Formula & Space group & Case & Functional & Remark & Result \\
\hline
Au$_3$VTe$_4$ & P$\bar{4}$3m & - & DFT-PBEsol & - & directional harmonic mean hole mass ⟨1/m$_h$*⟩⁻¹ 0.269 m₀; Hill shear modulus 14.05 GPa; Hill Young's modulus E$_H$ 36.21 GPa; single-crystal elastic constant C11 48.20 GPa; single-crystal elastic constant C12 18.71 GPa \\
Ta$_7$W & Cmmm & - & r2SCAN+rVV10 & - & calculated E$_{gap}$ 0.0 eV \\
LaZrAs$_2$ & R$\bar{3}$m & - & MACE-MPA-0 (machine-learned potential) & - & lowest zone-center optical phonon frequency (negative if imaginary) 116.5 cm^-1 \\
LaRu$_2$B$_2$ & Fddd & - & DFT-HSE06 & - & E$_f$ -0.6 eV atom⁻¹ \\
BaTiAs2O8 & C2/m & - & HSE06+BSE & - & lowest direct exciton binding energy 1.001 eV; n(589 nm) with excitonic effects 2.026 \\
PoTeSe$_4$ & P2/m & - & r2SCAN+D3(BJ) & - & electron effective mass 0.10 m₀ \\
InAu2Sb & Pm & -1.5% uniaxial strain along [010] & HSEsol+SOC & doubtful: it relaxed to a cell whose proportions differ from the given one's by over 8% & calculated E$_{gap}$ 0.0 eV \\
TaAu$_6$Al & P4/mmm & - & r2SCAN+D3(BJ) & - & cell volume per atom 17 Å³/atom \\